DFT results

| formula | space group | theory | result |
|---|---|---|---|
| TaNiGa | F4̄3m | DFT-LDA | theoretical smallest direct gap 0.244 eV |
| Ag₃TlZrS₄ | P4̄3m | GGA-PBEsol | hole mass (harmonic mean over directions) 0.747 m_e; shear modulus (Hill average) 6.06 GPa; Young's modulus (Hill average) 17.34 GPa; elastic constant C11 68.33 GPa; elastic constant C12 28.60 GPa |
| Y₃Co₃In | Cmcm | GGA-PBEsol | density of states within about 0.4 eV of the Fermi level 0.941 states/eV per atom; spin polarisation near the Fermi level -7.32 %; shear modulus (Hill average) 33.71 GPa; Young's modulus (Hill average) 90.32 GPa; Poisson's ratio (Hill average) 0.340; longitudinal speed of sound in a polycrystal 4.479 km/s |
| vanadium diselenide (VSe₂) | P6₃mc | r²SCAN+D3(BJ) | magnetic moment 0.3 μB per atom |